First-principles data

We ran r²SCAN on the W-terminated WC-type WC(0001) / fcc Ir(111) junction (bottom-to-top order, 12:13 surface-cell match, maximum strain 1.5%, 16° twist between close-packed rows of successive crystals) (remark: this method missed its lab check; an idealized interface) and found that its work of adhesion (WoA) at the bottom WC/top Ir interface is 5.84 J m-2.
When a rearranged form of fluorinated β-Ga2O3(010), with terminal F and bridging F, after replacing 2.9 O per nm² by 2 F each (1.37 nm² supercell) is calculated with r²SCAN+rVV10 (remark: a rebuilt layer, which a real surface needn't reach), the vacuum level offset between the modified and unmodified surfaces (modified minus unmodified), referenced to the bulk-like region of the slab is -0.06 eV.
When the reaction HCOOH* + F* → HCOO* + HF* on Mo(110) precovered with 10.7 F per nm² (supercell area of 1.12 nm²) is calculated with r²SCAN+rVV10//rev-vdW-DF2 (remark: the same calculation in rev-vdW-DF2 missed its lab check on clean surfaces' barriers; an adsorbed state may be short-lived; the layer rearranges into a higher form than its reference, and a lower one may exist; the layer has a lower arrangement that the search missed), the reverse activation barrier from the separately adsorbed products is 0.41 eV.
When the gas-phase reaction Ru(CO)5 → Ru(CO)4 + CO is calculated with a collision-limit estimate on PBE0-D3(BJ) with Lindemann falloff (remark: not checked against measurements), the log10 of an upper bound on the rate constant in s⁻¹ at 300 °C, in 100 Pa of N$_2$ is 4.4.
When an O vacancy with 2 N in place of 2 O beside it near the interface of amorphous SiO2 on amorphous InGaZnO4 (model 2) (0.5 Å into the amorphous InGaZnO4 from interface 1) is calculated with HSE06 (remark: one site in one model), the total spin moment in charge state 0 is 0.00 μ_B.
We ran r²SCAN+rVV10 on tetragonal (P42/nmc) ZrO2 with Cd on 3.12% of the cation sites and compensating vacancies on 1.56% of the O sites (stress-free, one quasi-random Zr31CdO63 cell) (remark: this method missed its lab check) and found that its one third of the trace of the static dielectric tensor at fixed strain is 46.6, its smallest principal component of the clamped static dielectric tensor is 19.4, its intermediate principal static dielectric constant at constant strain is 58.8 and its highest principal static k value at fixed strain is 61.8.
When the gas-phase reaction Si(CH3)3(N(C(CH3)(NCH3))(CH3)) → Si(CH2)(CH3)(N(C(CH3)(NCH3))(CH3)) + CH4 is calculated with r²SCAN+rVV10//PBE0-D3(BJ) (remark: not checked against measurements), the ΔH$_r$(T = 298 K) is 166.0 kJ mol⁻¹.
When gaseous GaF3(SMe2) (name: (dimethyl sulfide)trifluorogallium) is calculated with B2GP-PLYP-D3(BJ)//ωB97X-D3(BJ) (remark: not checked against measurements), the VIE is 11.11 eV, the adiabatic ionization potential (cation consists of loosely bound fragments) is 9.57 eV, the adiabatic electron affinity for forming the anion as weakly bound fragments is 1.16 eV and the vertical detachment energy (VDE) of the anion as a loosely bound fragment complex is 4.89 eV.
We ran PBEsol on the band of the antisymmetric N-H stretch of weakly hydrogen-bonded NH2 bonded to Al and Mo (one mode per cell) at the reacting site after the step N-H* + MoO2Cl2 → N-MoO2Cl* + HCl on AlN(10$\bar{1}$0) with all Al on-top sites singly occupied by NH$_2$ and all N on-top sites by H (0.9 nm² surface cell) (remark: the product may have lower forms) and found that its vibrational frequency in the harmonic approximation is 3390 cm-1.
When the dissociation of Mo(HBr)(NH$_2$)Br$_2$* into Mo(NH$_2$)Br$_2$* and HBr* on Mo/N-terminated β-Mo$_2$N(001) is calculated with rev-vdW-DF2 (remark: this method puts whole depositions too far uphill), the ΔE$_r$ (each adsorbed species calculated separately) is -0.06 eV.
When N_O near the a-Al$_2$O$_3$/a-InGaZnO$_4$ interface (z = 6.5 Å into amorphous InGaZnO$_4$, with z = 0 at interface 1) is calculated with r²SCAN (remark: one site in one model; one charge is only metastable; the glass itself may hold the carrier; includes a wider rearrangement of the stack; its depth differs with its charge; the same calculation in HSE06 missed its lab check), the thermodynamic transition level ε(+2/+1) relative to the valence band maximum of amorphous InGaZnO$_4$ is 1.58 eV and the thermodynamic transition level ε(+1/0) relative to the valence band maximum of amorphous InGaZnO$_4$ is 1.93 eV.
When an In atom (bonded to 5 O; to 6 O without the defect; 3.08 Å from the defect) at an O vacancy holding two H (charge 0; as two H on metals; the missing O was bonded to 4 In; nearest metals In at 2.0 Å, In at 2.1 Å, In at 2.9 Å, In at 3.2 Å and In at 3.6 Å) in amorphous In$_2$O$_3$ is calculated with HSE06 on r²SCAN geometries (remark: such values missed their lab check, which had only other elements; a learned potential made the glass; the structure isn't a minimum in HSE06), the ¹¹⁵In quadrupolar coupling constant C_Q is -230 MHz.
We ran r²SCAN+rVV10 on rescaled rev-vdW-DF2 geometries on substitutional Ge at the Ni site 0.2 Å below the Al/Ni-terminated NiAl(110) surface (Ge moves off-site on relaxation) (remark: the same calculation in rev-vdW-DF2 missed its lab check on pure metals) and found that its reaction energy for substituting Ge for Ni, consuming solid Ge and forming ferromagnetic solid Ni is 0.52 eV and its E$_{seg}$ (vs. equivalent site 4.2 Å deep, negative when this site is preferred) is -2.06 eV.
When Rh on Zr's site in monoclinic ZrO2 (P21/c) (net spin 1 μB at charge -2 and 0 μB at charge -3) is calculated with r²SCAN + one-dimensional multiphonon theory with HSE06 coupling (remark: one charge is never the lowest (negative U); such values missed their lab check badly, and real capture can be far faster), the direct MPE electron capture cross section at 300 K (initial charge -2) is 1.5e-20 cm².
When an N atom (in C6H19AlHfN3O2; bonded to 2 C and Hf; one of 3 alike) of the adsorbed product of the step Al-O-H* + Hf(NMe2)4 → Al-O-Hf(NMe2)3* + HNMe2 (earlier: AlMe3 monomer binds at O-H and loses Me as CH4, then H2O replaces the grafted group's Me with OH, releasing CH4 (twice)) on α-cristobalite SiO$_2$(101) surface with 4.9 single silanol groups per nm² (adsorption density 0.61 nm⁻²) is calculated with HSE06 ΔSCF on r²SCAN+rVV10 geometries (remark: its lab check passed, but had no case like this; the product may have lower forms), the N 1s BE (vs. E$_{vac}$ of the adsorbate-free surface, one-point calibration to experiment) is 403.37 eV.
When the ligand exchange [Hf(OH)$_4$(H$_2$O)$_2$] + NCS⁻ + H⁺ → [Hf(NCS)(OH)$_3$(H$_2$O)$_2$] + H$_2$O in water (ligand, in any protonation state: thiocyanate) is calculated with ωB97M-V/C-PCM//B3LYP-D4 with no outer waters and a literature proton hydration energy (remark: not checked against measurements, and ωB97M-V/SMD's mean absolute error on binding constants is 8.1 log units), the logarithm of the equilibrium constant (log_10 K) at 25 °C is 6.8.